Calculated properties

formula & case & theory & remark & ΔE‡ relative to the separated reactants [eV] & reaction barrier from the adsorbed state [eV] & shift of the transition-state energy by the inhibitor, inhibited less uninhibited surface, each at its best site [eV] & reaction energy from the separated reactants to the adsorbed products [eV] & reaction energy from the separated reactants to the separated products [eV] \\
\hline
methylated amorphous SiO2 (a model of SiOCH), with 2.8 Si-CH3 and 1.4 OH per nm² & reaction O-H* + Ru(EtCp)2 → O-Ru(EtCp)* + EtCpH (Ru(EtCp)2 = bis(ethylcyclopentadienyl)ruthenium) at a full inhibitor layer of acetic acid (bound by AcOH + OH* → C2H3O2* + H2O; 0.7 per nm²), 1.45 nm² cell & ωB97M-V//r²SCAN+rVV10 & not checked against measurements; one patch of a glass that a learned potential made; the slab may have a lower form & 1.96 & 2.75 & 0.52 & 1.14 & 2.49 \\